First-principles data

According to r2SCAN, a neutral Kr interstitial ($\mathrm{Kr_{i}}$) in Zr$_{2}$CuAs$_{4}$ (zirconium copper arsenide) in P$\bar{4}$m2 (28-atom cell) has a largest host-atom relaxation distance of 2.534 Å.
At the r2SCAN level, a neutral H interstitial in Ba3Se2Po in P-3m1 (24-atom cell) shows a largest host-atom relaxation distance of 0.083 Å.